- Al2 Sc9 Zr1 (space group #123), point defect Cd_Al, 1 out of 4: DFT-HSE06 DOS near EF (about ±0.4 eV) 0.916 states/eV per atom
- Sr2Pd4As3 (space group C2), neutral As vacancy (4-fold site), 36-atom cell: DFT-r2SCAN average outward displacement of the defect's nearest neighbors -0.025 Å, maximum host-atom displacement 0.067 Å